Simulation summary

WMo3Te8 (#25); rev-vdW-DF2; formation enthalpy: -0.17 eV/atom